Calculated properties

DFT (r2SCAN) gives H diffusion along the coincidence interface of Rh(111) with bcc Ta(110) (6:5 lattice match, 19.5° rotation, strains of -0.4% and -2.4% in Ta) (remark: this method missed its lab check; an idealized interface; metastable, as the host can rebuild around the defect; the defect probably lies lower away from the interface) an activation energy including any defect formation (along [-101]) of 0.45 eV, an activation energy including any defect formation (along [1-21]) of 0.45 eV, an activation energy in the easiest direction minus the bulk's of 0.08 eV and an activation energy in the easiest direction minus the bulk's, plus the segregation energy of -0.07 eV.
DFT (r2SCAN) predicts that diffusion of sulfur along the Σ3 (111)[1-10] symmetrical tilt grain boundary in face-centered cubic rhodium (remark: this method missed its lab check) has an activation energy including any defect formation (along [1-10]) of 2.07 eV, an activation energy including any defect formation (along [11-2]) of 2.07 eV, an activation energy in the easiest direction minus the bulk's of -0.10 eV and an activation energy in the easiest direction minus the bulk's, plus the segregation energy of -0.18 eV.
DFT (PBEsol) gives W transport along the (10-12)/[1-210] symmetric tilt grain boundary in hexagonal close-packed Ru (remark: the same calculation in r2SCAN missed its lab check) an activation energy including any defect formation (along [1-210]) of 4.14 eV, an activation energy including any defect formation (along [10-1-1]) of 4.48 eV, an activation energy in the easiest direction minus the bulk's of -1.42 eV and an activation energy in the easiest direction minus the bulk's, plus the segregation energy of -1.66 eV.
RPBE predicts that Si diffusion along the coincidence interface of Ru(0001) with Ti-terminated TiN(111) (coincidence-site match of 16:13 surface cells, θ = 13.9°, TiN strain 0.3%, 0.3%) (remark: the same calculation in r2SCAN missed its lab check; an idealized interface) has an activation energy including any defect formation (along [2-1-10]) of 3.31 eV, an activation energy including any defect formation (along [01-10]) of 3.31 eV, an activation energy in the easiest direction minus the bulk's of -0.71 eV and an activation energy in the easiest direction minus the bulk's, plus the segregation energy of -1.30 eV.
DFT (r2SCAN) predicts that P diffusion along the coincidence interface of Ru(0001) with Si-terminated 3C-SiC(111) (coincidence-site match of 4:3 surface cells, θ = 30°, SiC strain 1.4%, 1.4%) (remark: this method missed its lab check; an idealized interface) has an activation energy including any defect formation (along [2-1-10]) of 2.53 eV, an activation energy including any defect formation (along [01-10]) of 2.53 eV, an activation energy in the easiest direction minus the bulk's of -1.09 eV and an activation energy in the easiest direction minus the bulk's, plus the segregation energy of -2.11 eV.
RPBE gives interphase-boundary diffusion of In along coincidence-matched Cu(111)/β-Si3N4(0001) (coincidence-site match of 9:1 surface cells, θ = 0°, Si3N4 strain -0.3%, -0.3%) (remark: the same calculation in r2SCAN missed its lab check; an idealized interface) an activation energy including any defect formation (along [-101]) of 1.39 eV, an activation energy including any defect formation (along [1-21]) of 1.39 eV, an activation energy in the easiest direction minus the bulk's of -0.08 eV and an activation energy in the easiest direction minus the bulk's, plus the segregation energy of -0.48 eV.
DFT (PBEsol) predicts that Co diffusion within the Σ5 symmetric tilt grain boundary with (210) boundary plane and [001] tilt axis in fcc Cu (remark: the same calculation in r2SCAN missed its lab check) has an activation energy including any defect formation (along [001]) of 0.97 eV, an activation energy including any defect formation (along [1-20]) of 0.99 eV, an activation energy in the easiest direction minus the bulk's of -1.39 eV and an activation energy in the easiest direction minus the bulk's, plus the segregation energy of -1.38 eV.
RPBE predicts that P diffusion along the Ir(111)/Si-terminated 3C-SiC(111) coincidence interface (coincidence-site match of 4:3 surface cells, θ = 30°, SiC strain 1.9%, 1.9%) (remark: the same calculation in r2SCAN missed its lab check; an idealized interface) has an activation energy including any defect formation (along [-101]) of 2.75 eV, an activation energy including any defect formation (along [1-21]) of 2.75 eV, an activation energy in the easiest direction minus the bulk's of 0.69 eV and an activation energy in the easiest direction minus the bulk's, plus the segregation energy of -0.59 eV.